{"formula": "amorphous Ga-Zn-O with Ga:Zn = 1:1", "case": "Zn atom (neighbours O at 1.96, 1.96 and 1.99 Å; nearest metal Zn at 2.95 Å; 1.91 Å from the defect) with the most spin in its sphere at an O vacancy (charge +1; the missing O was bonded to 2 Ga and 1 Zn; nearest metals Zn at 1.9 Å, Ga at 2.1 Å, Ga at 2.3 Å, Ga at 3.2 Å and Zn at 3.2 Å)", "xc": "LAK on r2SCAN geometries", "remark": "not checked against measurements; a learned potential made the glass; it may ionize in a larger cell; the isotropic part lacks core polarization; this form is never the stable one in HSE06", "contact hyperfine coupling to the Zn-67 nucleus [MHz]": 447, "⁶⁷Zn hyperfine tensor eigenvalue closest to zero [MHz]": 437, "⁶⁷Zn hyperfine tensor eigenvalue of second-largest magnitude [MHz]": 437, "⁶⁷Zn hyperfine coupling A_zz (largest-magnitude principal value) [MHz]": 467}
{"formula": "homogeneous gas-phase silylation step Rh(CH₂CHCH₂)(CO)₂ + Si₂H₆ → Rh(SiH₃)(CO)₂ + SiH₃CH₂CHCH₂", "xc": "PBE0-D3(BJ)//ωB97X-D3(BJ)", "remark": "not checked against measurements", "enthalpy of reaction at 298 K [kJ mol⁻¹]": 63.7}